| formula | case | method | remark | total lanthanum spin population [electrons] | total oxygen spin population [electrons] | total antimony spin population [electrons] |
|---|---|---|---|---|---|---|
| hexagonal La2O3 | antimony substitutional on lanthanum (SbLa), q = +1, S = 1/2, approximately C_3v symmetry | DD-PBE0 on HSE06 geometries | this charge is never the stable one | 0.02 | 0.61 | 0.37 |